First-principles data

[HSE06 on r2SCAN geometries] a-InGaZnO4 (cooling rate 270 K/ps), In atom (bonded to 6 O; 3.54 Å from the defect) at interstitial H (charge -1; as H on metal; nearest metals Ga at 1.7 Å, Zn at 1.8 Å, Zn at 2.6 Å, In at 3.0 Å and Ga at 3.1 Å) (remark: such values missed their lab check, which had only other elements; a learned potential made the glass; usually not the lowest form at this charge): nuclear quadrupole interaction constant C_Q(¹¹⁵In) = -242 MHz